BLYP predicts that the neutral V(Ca) defect in ordered Sr1.5Ca0.5Zn in P4/mmm (24-atom cell) has a density of states N(E) averaged over approximately EF ± 0.4 eV of 0.837 states/eV per atom.
GGA-PBEsol gives Ba2SiS4 in P21/m a ΔEf of -1.69 eV atom⁻¹.
GGA-PBEsol predicts that the Sb(Si) defect in TiTa2Si2 (titanium tantalum silicide) in P4/mbm (1 in 12) has a density of states N(E) averaged over approximately EF ± 0.4 eV of 0.445 states/eV per atom.
HSE06+D3 predicts that PdPt2NiS8 (palladium platinum nickel sulfide) in C2/m has a cell volume per atom of 19.1 Å3/atom.
GGA-PBEsol gives the Cl(S) defect (site 3 of 4) in LiMoS2 (lithium molybdenum sulfide) in P-1 (1 in 24) an energy of substitution of 1.04 eV.
WC gives the (100) face of intermetallic MnNi2Zn in I4/mmm (7.5 Å film) a net spin moment of 1.09 μB/atom.
r2SCAN+SOC gives the neutral V(N) defect (next to 3 Hf and 3 Ti) in Ti5Hf2C2N5 in P-1 (28-atom cell, from the pure elements) (remark: doubtful: it includes the strain energy of another functional's geometry) a formation energy E_f of 3.28 eV.
GGA-PBEsol gives the (11-20) face of ZrNb2CrC4 (zirconium niobium chromium carbide) in R3m (7.9 Å film) a density of states N(E) averaged over approximately EF ± 0.2 eV of 0.414 states/eV per atom and a maximum atom-resolved spin moment of 0.000 Bohr magnetons.
TM gives the (010) face of ordered Ba0.5Ca1.5Ge in Pmc21 (9.0 Å film) a conduction band minimum below the vacuum level of 2.58 eV.
TASK predicts that PbSnSTe in P21/m has a computed minimum vertical band gap of 1.262 eV.
HSE gives the (001) surface of HfVO4 in Pmmm (10.0 Å film) (remark: doubtful) a computed band gap of 1.59 eV.
HSE predicts that the (100) surface of CuMoO4-III in P-1 (4.6 Å film) (remark: not the ground state) has an IP of 6.19 eV.
DFT-LDA gives 3R-calcium digermanide (remark: doubtful: it includes the strain energy of another functional's geometry) a ΔEf of -0.55 eV atom⁻¹.
r2SCAN+D3(BJ) gives PtAs in P63/mmc a density of states N(E) averaged over approximately EF ± 0.2 eV of 0.478 states/eV per atom and an average vF of 6.636 10⁵ m/s.
r²SCAN predicts that the Ru(Ir) defect in intermetallic IrPt2 in P-3m1 (1 in 9) has an energy of substitution of -0.18 eV.
HSE gives a neutral Sc-on-Sn antisite (7-fold site) in Sc2Ir3Sn2 in R3m (28-atom cell, from the pure elements) (remark: doubtful: it includes the strain energy of another functional's geometry) a formation energy E_f of -0.53 eV.
r²SCAN gives RbKMn2Cl6 in Cmmm a computed band gap of 2.32 eV.
PBEsol+SOC predicts that the (111) surface of NpH2 in Fm-3m (5.9 Å film) (remark: not the ground state) has an E_vac − EF of 3.30 eV.
In the lab, bulk TiCu3O4 (phase not stated) shows an optical gap of 2.15 eV (powder, Tauc plot with exponent 1/2, UV-Vis DRS Tauc plot). HSE gives the (010) face of TiCu3O4 (titanium copper oxide) in Cm (7.3 Å film) a computed band gap of 0.00 eV.
r²SCAN gives the Fe(Zn) defect (site 5 of 5) in CdZn5S2Se4 in P1 (1 in 10) an energy of substitution of 1.13 eV.
r2SCAN+D3(BJ) predicts that the Sb(Sn) defect in NbSnS2Se2 in P-3m1 (1 in 4) has a density of states N(E) averaged over approximately EF ± 0.4 eV of 0.370 states/eV per atom.
r²SCAN gives the (100) surface of LaRhSn3 in I4mm (4.7 Å film) (remark: doubtful) a density of states N(E) averaged over approximately EF ± 0.2 eV of 0.766 states/eV per atom.
HISS gives the (10-10) surface of Pt2NiAl4 in R-3m (4.8 Å film) an E_vac − EF of 4.48 eV.
GGA-PBEsol predicts that the (010) face of Ti3Se (titanium selenide) in Cmcm (14.1 Å film) has an E_vac − EF of 3.94 eV.
HISS gives the (100) face of Ag2SiSe3 in Cmc21 (12.0 Å film) a computed minimum vertical band gap of 2.623 eV.
GGA-PBEsol predicts that the neutral H(i) defect in V5GaB2 (vanadium gallium boride) in I4/mcm (32-atom cell, from the pure elements) has a formation energy E_f of -1.10 eV.
r2SCAN+rVV10 gives the neutral V(In) defect in In2CuMnS4 (indium copper manganese sulfide) in I-42m (32-atom cell) a density of states N(E) averaged over approximately EF ± 0.4 eV of 0.177 states/eV per atom, a spin polarisation in the vicinity of the Fermi level of -36.36 %, a M_tot per cell of 19.59 Bohr magnetons and a maximum atom-resolved spin moment of 4.291 Bohr magnetons.
GGA-PBEsol predicts that the Si(Al) defect (site 3 of 3) in intermetallic Sc6InAl5 in C2/m (1 in 10) has a density of states N(E) averaged over approximately EF ± 0.4 eV of 0.639 states/eV per atom.
As measured, undoped InS (orthorhombic, Pnnm) has a band gap of 2.07 eV (4.2 K). DD-PBE0 predicts that the Si(S) defect in indium monosulfide (InS) in Pnnm (1 in 16) has a computed maximum gap around the Fermi energy of 1.956 eV and a computed electronic gap between occupied and empty levels of 1.956 eV.
GGA-PBEsol predicts that the Cl(O) defect (site 4 of 4) in BaSnTi2O6 (barium tin titanium oxide) in P4mm (1 in 24) has an energy of substitution of 2.95 eV.
r²SCAN gives the neutral V(La) defect (next to 10 Pt and 8 Zn) in intermetallic La2Pt5Zn5 in Pmmm (24-atom cell, from the pure elements) a formation energy E_f of 4.77 eV.
HSE predicts that the (10-10) face of Sc6ZnTe2 (scandium zinc telluride) in P-62m (6.7 Å film) has a density of states N(E) averaged over approximately EF ± 0.2 eV of 0.807 states/eV per atom.